Simulation summary

We ran r2SCAN on Cl4 H1 Na5 (No. 139) and found that its a is 3.917 Å and its c-axis lattice parameter is 27.35 Å.